interstitial O in amorphous InGaZnO4, Fermi level at the conduction band minimum, against ½O2 by DD-PBE0 (remark: a learned potential made the glass; not checked against measurements, and a related check on crystals missed) => SD of E_form over sites (charge state 0) 0.20 eV, SD of E_form over sites (charge state -2) 0.31 eV